Simulation summary

r²SCAN run on amorphous InGaZnO4 (a-InGaZnO4), Zn atom (bonded to 4 O at 1.94 to 2.06 Å), quenched sample no. 4, free of defects (remark: such values missed their lab check; a learned potential made the glass) finished: quadrupole coupling C_Q of ⁶⁷Zn = 19.1 MHz, field-gradient asymmetry η = 0.53